First-principles data

- K₄Zn₂SnGe in No. 38: r2SCAN meta-GGA effective mass of holes in the a direction 0.76 m0, effective hole mass parallel to b 0.80 m0, hole effective mass along the c axis 2.5 m0
- CH₈N₁₀ in No. 2: r2SCAN+rVV10 hole band mass in a direction inclined at 10° to [100] 6.4 m0, hole effective mass at 13° from [01−1] 12 m0, hole effective mass at 17° from [1−1−1] 18 m0
- LiInAl2Cl8 in P-3m1: r2SCAN+rVV10 basal-plane hole effective mass 4.7 m0, hole effective mass along the c axis 1.8 m0
- hydrophilite (CaCl₂): r2SCAN+rVV10 effective hole mass parallel to b 2.4 m0, hole effective mass along the c axis 4.7 m0, effective mass of holes in the a direction 6.8 m0
- CaAg₂PuCl₈ in No. 10: r2SCAN+rVV10 effective hole mass parallel to b 1.6 m0, hole eff. mass (20° from bc-plane normal) 21 m0
- RhIBr₂ in No. 12: r2SCAN+rVV10 hole effective mass at 16° from [10−1] 1.2 m0, effective hole mass parallel to b 1.7 m0, hole effective mass at 16° from [101] 2.2 m0
- CaCeBr₆ in No. 12: r2SCAN+rVV10 hole effective mass at 3° from [10−1] 1.6 m0, hole effective mass at 3° from [101] 3.9 m0, effective hole mass parallel to b 5.9 m0
- K₂CeAs₂O₆ in No. 164: r2SCAN meta-GGA basal-plane hole effective mass 3.8 m0, hole effective mass along the c axis 2.2 m0
- CsK₅F₆ in No. 12: r2SCAN meta-GGA m*_h (∥ [10−1]) 8.3 m0, m*_h (∥ [101]) 44 m0
- C13H8Co2MoO7 in P-1: r2SCAN+rVV10 hole effective mass at 12° from [111] 47 m0
- KInSiS₄ in No. 63: r2SCAN+rVV10 hole effective mass along the c axis 0.60 m0, effective mass of holes in the a direction 12 m0
- BaHfSe₃ in No. 63: r2SCAN+rVV10 effective mass of holes in the a direction 0.47 m0, hole effective mass along the c axis 0.53 m0
- BaSrCrAmO₆ in No. 15: r2SCAN+U m* of holes at 20° from the normal to (001) 1.9 m0, hole band mass in a direction inclined at 20° to [100] 2.0 m0
- C₆H₁₀ in No. 2: r2SCAN+rVV10 hole effective mass at 9° from [10−1] 1.8 m0, effective mass of holes at 21° to the b-axis 7.8 m0
- Fr2K4Fe2O5 in C2/m: r2SCAN+U hole effective mass at 4° from the c axis 4.3 m0, hole eff. mass (4° from bc-plane normal) 6.3 m0, effective hole mass parallel to b 40 m0
- K₃Pa₂PuSe₆ in No. 12: r2SCAN+rVV10 effective hole mass parallel to b 1.9 m0, effective mass of holes in the a direction 2.0 m0
- Cs2Al2O3F2 in C2/m: r2SCAN meta-GGA effective hole mass parallel to b 3.2 m0, effective mass of holes in the a direction 5.6 m0
- Fe₃O₂(BO₃) in No. 55: r2SCAN+U hole effective mass along the c axis 15 m0
- rhabdophane-type YPO₄: r2SCAN meta-GGA basal-plane hole effective mass 4.3 m0, hole effective mass along the c axis 2.6 m0
- Rb4Br3F in P2/c: r2SCAN+rVV10 hole effective mass at 9° from the c axis 2.3 m0, hole eff. mass (9° from bc-plane normal) 11 m0, effective hole mass parallel to b 20 m0
- C₃H₁₀N₁₀O in No. 2: r2SCAN+rVV10 hole effective mass at 21° from [110] 7.8 m0, hole effective mass at 20° from [1−10] 13 m0
- Sr₂La₂MgMnO₈ in No. 12: r2SCAN+U effective mass of holes in the a direction 1.1 m0, effective hole mass parallel to b 7.2 m0
- InGeNbO₆ in No. 102: r2SCAN meta-GGA basal-plane hole effective mass 1.7 m0, hole effective mass along the c axis 2.3 m0
- AgV(SO₄)₂ in No. 12: r2SCAN+U hole band mass in a direction inclined at 5° to [100] 2.3 m0, effective hole mass parallel to b 2.5 m0, m* of holes at 5° from the normal to (001) 11 m0